Cd$_3$MgSe$_3$Te in No. 38, with the lattice vectors of MgZn$_3$Se$_3$Te; HSE06 hybrid DFT (remark: doubtful: a control may not isolate what it is meant to, or may not be quite as described); calculated band gap: 1.8 eV
Pb4Ge7C5 in Pm; HSE06 hybrid DFT; calculated band gap: 0.0 eV